We ran r2SCAN on the germanium-oxygen pair (Ge(Zr)–O(i)) in monoclinic zirconia (P2_1/c) (defect charge +2, O site with CN = 3, host d(O–Zr) = 2.05–2.16 Å) (remark: such values missed their lab check, which had only other elements) and found that its initial-state Zr 3d core-level binding energy shift relative to the pristine crystal for an atom 2.1 Å from the defect center is 0.59 eV, its initial-state Zr 3d core-level binding energy shift relative to the pristine crystal for an atom 2.2 Å from the defect center is 0.79 eV, its initial-state Zr 3d core-level binding energy shift relative to the pristine crystal for an atom 3.6 Å from the defect center is 0.60 eV and its initial-state Zr 3d core-level binding energy shift relative to the pristine crystal for an atom 4.0 Å from the defect center is 0.49 eV.
When germanium incorporated on the hafnium sublattice (GeHf) in HZO (HfZrO4) (Pc) (-2 charge state, polar o-phase, Hf and Zr ordered on alternate (001) planes) is calculated with r2SCAN (remark: such values missed their lab check, which had only other elements), the initial-state chemical shift of the Zr 3d binding energy with respect to the defect-free host, averaged over 2 atoms located 3.4 Å from the center of the defect is -0.34 eV, the initial-state chemical shift of the Zr 3d binding energy with respect to the defect-free host, averaged over 2 atoms located 3.5 Å from the center of the defect is -0.32 eV, the initial-state Hf 4f core-level binding energy shift relative to the pristine crystal for an atom 3.6 Å from the defect center is -0.31 eV, the initial-state chemical shift of the Zr 3d binding energy with respect to the defect-free host, averaged over 2 atoms located 3.6 Å from the center of the defect is -0.36 eV, the initial-state chemical shift of the Hf 4f binding energy with respect to the defect-free host, averaged over 2 atoms located 3.7 Å from the center of the defect is -0.47 eV and the initial-state Zr 3d core-level binding energy shift relative to the pristine crystal for an atom 4.0 Å from the defect center is -0.41 eV.